crystal, symmetry, system, method, remark, result
LaOPZn, #129, Zn vacancy, DD-RSH-CAM, further charges may be stable, transition level above valence band (+2/0) 0.23 eV; transition level below conduction band (+2/0) 1.51 eV; transition level above valence band (0/-2) 0.41 eV; transition level below conduction band (0/-2) 1.33 eV
FeRuSiTi, #216, Ga atom occupying a Si lattice site, r2SCAN with HSE06 band edges, -, transition level above valence band (0/-1) 0.00 eV; transition level below conduction band (0/-1) 1.37 eV
4M-FSeY, -, "Mg atom occupying an Y lattice site, atomic position 2e: 0.54, 0.25, 0.37", r2SCAN with HSE06 band edges, further charges may be stable, emission width at 300 K (electron capture at charge 0) 0.42 eV
YCuOSe, P4/nmm, "Mg on Cu's site, in the growth that favours it most", r2SCAN with HSE06 band edges, further charges may be stable, formation energy with Fermi level at valence band top (charge +1) 0.26 eV; formation energy with Fermi level at valence band top (charge 0) 2.49 eV; formation energy with Fermi level at valence band top (charge -1) 4.63 eV
Y4Ag3Au, P4/mmm, "(100) surface, ending in Ag2Au (out of Ag3Au) over 4 Y", r²SCAN, -, work function 4.05 eV
K2LiInAs2, Cmce, "As vacancy, site 8f at 0 0.1 0.23, in the growth that favours it most", r2SCAN+rVV10 with HSE06 band edges, further charges may be stable, formation energy with Fermi level in mid gap 0.86 eV
Y2Rh2In, Immm, "(011) surface, ending in half a plane of In over Rh", r²SCAN, -, tensile surface stress averaged over directions 1.4 N/m
Ag0.062Mg0.938Te, #186, disordered solid solution, r2SCAN+rVV10, -, formation energy -0.94 eV/atom
BrCuO2Sr2, #166, F atom occupying an O lattice site, r2SCAN with HSE06 band edges, -, transition level above valence band (+1/0) 2.95 eV; transition level below conduction band (+1/0) 1.24 eV; transition level above valence band (0/-1) 3.26 eV; transition level below conduction band (0/-1) 0.93 eV
Ca6GaN5, #193, small hole polaron, r²SCAN, -, trapping energy 0.24 eV; level above valence band 0.68 eV; distortion energy 0.44 eV
CdMgSSe, #160, "(10-14) face, top layer Mg, then S, from the bulk band edges", r2SCAN+rVV10, -, electron affinity 3.63 eV
AsBaCaMgP, #36, "Ba vacancy, growth conditions most conducive to defect formation", r2SCAN+rVV10 with HSE06 band edges, -, formation energy with Fermi level at valence band top (charge +2) 3.52 eV; formation energy with Fermi level at valence band top (charge 0) 3.14 eV; formation energy with Fermi level at valence band top (charge -1) 3.16 eV; formation energy with Fermi level at valence band top (charge -2) 3.25 eV